Computed values

With DFT-HSE06, we obtain for a neutral In<sub>Sn</sub> center (site 1 of 3) in Sn<sub>4</sub>InPd<sub>3</sub>La<sub>2</sub> (space group P-4m2, No. 115) (simulation box of 30 atoms) an electronic density of states near the Fermi level (within about 0.4 eV) of 0.316 states/eV per atom.